Calculated properties

At the r²SCAN level, the Hg_Au defect (next to 2 Au and 8 Cu) in AlAu5Cu4 (P4/mmm) (1 in 20) shows a D(E) averaged from about 0.4 eV below to about 0.4 eV above EF of 0.275 states/eV per atom.
According to r²SCAN, ordered Sn3SbTe0.5Se1.5 (P-1) has a D(E) averaged from about 0.4 eV below to about 0.4 eV above EF of 0.450 states/eV per atom.
According to GGA-PBEsol, the Sb_Sn defect in HgPbSn2Te4 (Pmmm) (1 in 8) has a D(E) averaged from about 0.4 eV below to about 0.4 eV above EF of 0.304 states/eV per atom.
At the r²SCAN level, Cd substituting for Zn in TiPd2Zn (I4/mmm) (11.1% Cd) (remark: doubtful: the average over energy may be far from the value at the Fermi level itself, and can even change the other way) shows a D(E) averaged from about 0.4 eV below to about 0.4 eV above EF of 0.732 states/eV per atom.
According to r²SCAN, In5Ni2Zr (C2/m) has a D(E) averaged from about 0.4 eV below to about 0.4 eV above EF of 0.352 states/eV per atom.
At the r2SCAN+D3(BJ) level, TiVAl2 (P4/mmm) shows a D(E) averaged from about 0.4 eV below to about 0.4 eV above EF of 0.686 states/eV per atom.
At the DFT-LDA level, Co3Cu2Ni2 (R3m) shows a D(E) averaged from about 0.4 eV below to about 0.4 eV above EF of 1.066 states/eV per atom, a spin polarization ratio near the Fermi energy of -54.95 % and a highest spin magnetic moment among all atomic sites of 1.568 Bohr magnetons.
At the r²SCAN level, Mo5Ag2 (I4/mmm) shows a D(E) averaged from about 0.4 eV below to about 0.4 eV above EF of 0.785 states/eV per atom.